First-principles data

formula, symmetry, case, theory, mean distance to the nearest neighbour [Å], distance between the film's outermost nuclei [Å], shortest distance between two atoms [Å]
Ni4Cu5(100), I4/mmm, film thickness 11.2 Å, DFT-r2SCAN, 2.420, 9.853, 2.303
Co2Ni8Zn, C2/m, "(100) surface, 12.2 Å film", DFT-r2SCAN, 2.400, 11.37, 2.317
TiSnS4(001), P2_1/c, film thickness 9.1 Å, DFT-r2SCAN, 2.336, 9.238, 2.059
NiSbTe(110), P2_13, film thickness 8.9 Å, DFT-r2SCAN, 2.506, 8.351, 2.422
Pd6AuSb2(010), C2/m, film thickness 8.3 Å, DFT-r2SCAN, 2.688, 6.300, 2.645
Ti2NiAl(100), I4/mmm, film thickness 10.3 Å, DFT-r2SCAN, 2.534, 8.216, 2.399
CdGa2GeO6(001), C2/c, film thickness 5.2 Å, DFT-r2SCAN, 1.865, 4.402, 1.752
IrZn2Ge, P63/mmc, "(0001) surface, 8.2 Å film", DFT-r2SCAN, 2.494, 6.454, 2.408
CaMgAu2(110), P4/mmm, film thickness 12.1 Å, DFT-r2SCAN, 2.865, 10.18, 2.780
InGa2As2Sb, I-4m2, "(100) surface, 10.5 Å film", DFT-r2SCAN, 2.526, 9.086, 2.420
V2O3, C2/m, "(100) surface, 19.9 Å film", DFT-r2SCAN, 1.914, 19.14, 1.776
FeIn2Se4(101), I-42m, film thickness 15.4 Å, DFT-r2SCAN, 2.474, 14.49, 2.369